Calculated properties

HfSSe, I(Se) (site 1 of 3) in a sheet, 1 in every 9 substituted
functional: DFT (LDA)
remark: doubtful
workfunction: 5.3 eV

ordered NiGe0.5Si0.5 (space group Pmn2_1, #31)
functional: PET-OMat-S (machine-learned potential)
Voigt–Reuss–Hill shear modulus: 56.18 GPa
E_Hill: 149.7 GPa

ZrO2 (space group Pca21), (100) surface, 10.6 Å film
functional: DFT-r2SCAN
computed E_g: 4.2 eV
observed: bulk ZrO2 (phase not stated): band gap 5.8 eV (indirect)

(1 1 0)-oriented zinc-blende BiGa surface, 9.0-Å-thick slab
functional: DFT-PBEsol
VBM depth below vacuum: 4.1 eV

NZr, (10-10)-cut slab, around 8 angstroms thick, outermost zirconium swapped out for tantalum
functional: DFT-r2SCAN
computed E_g: 0.0 eV

(0 1 0)-oriented N3Sc2Y surface (space group Immm, #71), 4.7-Å-thick slab
functional: revPBE
computed E_g: 0.5 eV

(1 1 1)-oriented AuCo3 surface (space group Pm-3m, #221), 8.4-Å-thick slab
functional: DFT-PBE
workfunction: 5.1 eV

AgCdSb (space group F-43m), Si substituting for Sb, 1 in 8
functional: DFT-PBE
electronic density of states near the Fermi level (within about 0.4 eV): 0.348 states/eV per atom